{"compound": "gaseous Al(SiMe3)", "system": "name: (trimethylsilyl)aluminium", "method": "ωB97M-V//ωB97X-D3(BJ)", "remark": "not checked against measurements", "adiabatic electron affinity (EA_a) [eV]": 0.46}
{"compound": "gaseous Hf(NEt2)2", "system": "name: bis(diethylamido)hafnium", "method": "PBE0-D3(BJ)//ωB97X-D3(BJ)", "remark": "not checked against measurements; more diffuse functions might bind the anion more", "adiabatic electron affinity (EA_a) [eV]": 0.18, "negative-ion vertical detachment energy [eV]": 0.27}
{"compound": "gaseous Sn(CH2tBu)Cl2", "system": "name: dichloro(neopentyl)tin", "method": "ωB97M-V//ωB97X-D3(BJ)", "remark": "not checked against measurements", "adiabatic electron affinity (EA_a) [eV]": 3.08}
{"compound": "gaseous ZrCp(NMe2)", "system": "name: (cyclopentadienyl)(dimethylamido)zirconium", "method": "ωB97M-V//ωB97X-D3(BJ)", "remark": "not checked against measurements; a ground state's spin is unsure", "adiabatic electron affinity (EA_a) [eV]": 0.22, "negative-ion vertical detachment energy [eV]": 0.23}
{"compound": "gaseous CF3CH(CF2)OH", "method": "ωB97M-V//ωB97X-D3(BJ)", "remark": "not checked against measurements", "adiabatic electron affinity (EA_a) [eV]": 1.74}
{"compound": "gaseous SnHPh", "system": "name: hydrido(phenyl)tin", "method": "ωB97M-V//ωB97X-D3(BJ)", "remark": "not checked against measurements", "adiabatic electron affinity (EA_a) [eV]": 1.19}
{"compound": "gaseous Al(iPr)Cl2", "system": "name: dichloro(isopropyl)aluminium", "method": "B2GP-PLYP-D3(BJ)//ωB97X-D3(BJ)", "remark": "not checked against measurements", "adiabatic electron affinity (EA_a) [eV]": 0.87, "negative-ion vertical detachment energy [eV]": 1.91}
{"compound": "gaseous FeCp2", "system": "name: bis(cyclopentadienyl)iron", "method": "r2SCAN-D4//ωB97X-D3(BJ)", "remark": "not checked against measurements; the ion is at best metastable", "adiabatic electron affinity (EA_a) [eV]": -0.50, "negative-ion vertical detachment energy [eV]": 0.78}
{"compound": "gaseous TiF2(NH2)", "system": "name: amidodifluorotitanium", "method": "B2GP-PLYP-D3(BJ)//ωB97X-D3(BJ)", "remark": "not checked against measurements; a ground state's spin is unsure", "adiabatic electron affinity (EA_a) [eV]": 0.39, "negative-ion vertical detachment energy [eV]": 0.81}
{"compound": "gaseous SnMe3(NSi2H6)", "system": "name: (disilylamido)trimethyltin", "method": "ωB97M-V//ωB97X-D3(BJ)", "remark": "not checked against measurements; the ion is at best metastable", "adiabatic electron affinity (EA_a) [eV]": -0.02, "negative-ion vertical detachment energy [eV]": 1.83}
{"compound": "gaseous (CH3)2NCH2C(CH3)OH", "method": "ωB97M-V//ωB97X-D3(BJ)", "remark": "not checked against measurements; the ion is at best metastable", "adiabatic electron affinity (EA_a) [eV]": -0.08}
{"compound": "gaseous SiH(NH2)", "system": "name: amidohydridosilicon", "method": "CCSD(T)//ωB97X-D3(BJ)", "remark": "not checked against measurements; more diffuse functions might bind the anion more; the ion is at best metastable", "adiabatic electron affinity (EA_a) [eV]": -0.06, "negative-ion vertical detachment energy [eV]": 0.14}